{"formula": "monoclinic HfO₂", "sg": "P2₁/c", "case": "Ti_Hf-Hᵢ complex, minimum-energy configuration at every charge state", "xc": "r²SCAN", "remark": "not checked against measurements", "relaxation volume in charge state 0 [Å3]": -2.2}
{"formula": "3C-SiC", "case": "Ga_Si center, minimum-energy configuration at every charge state", "xc": "HSE06", "remark": "not checked against measurements", "relaxation volume ΔV_rel of the -1 charge state, Fermi energy at the valence band edge [Å3]": 4.6, "relaxation volume (charge state -1, electron reservoir at the CBM) [Å3]": 5.0, "∂E^f/∂ε_biax, (001) plane, tensile ε > 0, q = -1, E_F = VBM [meV/%]": -89, "strain derivative of the defect formation energy under uniaxial tension along [110], charge state -1, Fermi level at the VBM [meV/%]": -47}
{"formula": "diamond cubic Si", "case": "Taᵢ center, ground-state configuration along the migration path", "xc": "HSE06", "remark": "the same calculation in r2SCAN missed its lab check", "relaxation volume ΔV_rel of the +1 charge state, Fermi energy at the valence band edge [Å3]": 8.9, "relaxation volume (charge state +1, electron reservoir at the CBM) [Å3]": 6.1}